Task: estimate the r2SCAN+rVV10 result for the band of the Ge-O stretch of OH bonded to Ge (3 modes per cell) at the reacting site before the step O-H* + Hf(NEtMe)4 → O-Hf(NEtMe)3* + HNEtMe on Ge(100)-2×1 saturated with one OH and one H per dimer (OH groups aligned on one side of the row) (1.3 nm² per periodic cell).
Answer: lowest harmonic normal-mode frequency within the band 641 cm⁻¹ and harmonic wavenumber of the highest mode in the band 663 cm⁻¹